optB88-vdW//rev-vdW-DF2 predicts that the reaction Ru(Me-amd)2(CO)2* → Ru(CH3NC(CH3)NCH2)(Me-amd)(CO)2* + H* on Ru(0001) precovered with 5.7 CO per nm² (1.59 nm² cell, Me-amd: N,N'-dimethylacetamidinate) (remark: the same calculation in rev-vdW-DF2 missed its lab check on clean surfaces' barriers; the clean surface was searched harder than the layer) has a ΔE_a,app (covered − clean), with gas-phase reference states of 0.49 eV.

optB88-vdW//rev-vdW-DF2 gives CO₂* → CO* + O* on Rh(211) at a CO precoverage of 9.4 nm⁻² (surface cell area 1.07 nm²) (remark: the same calculation in rev-vdW-DF2 missed its lab check on clean surfaces' barriers; it binds differently on the clean surface) a ΔE_a,app (covered − clean), with gas-phase reference states of 1.19 eV.